First-principles data

1. V2Mo2O11 [R-3m], holes: HSE06 with spin–orbit coupling S (600 K, doping 1e+18 cm⁻³) 814 μV/K, S (600 K, doping 1e+19 cm⁻³) 616 μV/K, S (600 K, doping 1e+20 cm⁻³) 418 μV/K, S (600 K, doping 1e+21 cm⁻³) 226 μV/K
2. monoclinic Ba₃P₃N₇ [P2/c], p-type carriers: r2SCAN with spin–orbit coupling S (600 K, doping 1e+18 cm⁻³) 718 μV/K, S (600 K, doping 1e+19 cm⁻³) 520 μV/K, S (600 K, doping 1e+20 cm⁻³) 322 μV/K, S (600 K, doping 1e+21 cm⁻³) 127 μV/K
3. tetragonal BeS [P4₂/mnm], temp. 300 K: DFT-r2SCAN phonon frequency at 50% of cumulative κ_lat (grain size 100 nm) 173 cm⁻¹, phonon frequency at 90% of cumulative κ_lat (grain size 100 nm) 276 cm⁻¹
4. hexagonal diamond Si [P6₃/mmc], temp. 300 K: DFT-r2SCAN κL 120 W/(m K), lattice thermal conductivity without isotope scattering 130 W/(m K), phonon thermal conductivity κph in grains of size 100 nm 39 W/(m K), lattice contribution to the thermal diffusivity 77 mm²/s, CV/V 1.63 MJ/(m³ K), heat-capacity-weighted mean anharmonic linewidth relative to frequency (%) 0.30 [experiment: Si (Fd-3m): thermal conductivity = 156 W/(m K) (300 K, bulk)]
5. monoclinic SnSc₂K₂S₆ [C2/m], temp. 300 K: r2SCAN+rVV10 median speed of heat-carrying phonons along the lowest-κ direction 1.7 km/s, median lifetime of the phonons responsible for heat conduction along the hardest heat-flow direction 9.8 ps
6. LiCdBO3 [P-6], electrons: r2SCAN with spin–orbit coupling S (900 K, doping 1e+18 cm⁻³) -546 μV/K, S (900 K, doping 1e+19 cm⁻³) -349 μV/K, S (900 K, doping 1e+20 cm⁻³) -166 μV/K
7. tetragonal CrLa₃N₅ [I4/mcm]: DFT-r2SCAN (remark: has imaginary modes) electronic part of the relative permittivity (εel) 9.45, real part of the refractive index 3.07, double refraction 0.118, below-gap reflectance 0.259, electronic polarizability 23.4 Å³ per formula unit, maximum polar-mode LO frequency ωLO 872 cm⁻¹
8. tetragonal In₂Sr₂BaO₆ [I4mm]: DFT-HSE06 electronic part of the relative permittivity (εel) 3.78, real part of the refractive index 1.94, double refraction 0.059, below-gap reflectance 0.103, electronic polarizability 20.4 Å³ per formula unit
9. orthorhombic RhTaGe [Pnma]: DFT-r2SCAN Δa/a (%) per 1% ΔV/V 0.37, per cent change in b-axis length for a unit-cell volume change of 1 per cent 0.34, Δc/c0 in percent at a ΔV/V0 of 1% 0.30
10. monoclinic Y₂SiO₅ [P2₁/c], temp. 300 K: DFT-r2SCAN lattice thermal conductivity along the a axis within a single 100 nm grain 2.0 W/(m K), phonon thermal conductivity in the b direction inside one 100 nm grain 2.3 W/(m K), intragrain lattice thermal conductivity along c for a grain size of 100 nm 2.5 W/(m K)
11. monoclinic Ti₆Ba₂O₁₁N₂ [Cm], negative charge carriers (e⁻): HSE06 with spin–orbit coupling S (600 K, doping 1e+18 cm⁻³) -725 μV/K, S (600 K, doping 1e+19 cm⁻³) -527 μV/K, S (600 K, doping 1e+20 cm⁻³) -330 μV/K, S (600 K, doping 1e+21 cm⁻³) -144 μV/K
12. triclinic GaPOS₃ [P1]: DFT-r2SCAN average longitudinal optical (LO) phonon energy 46 meV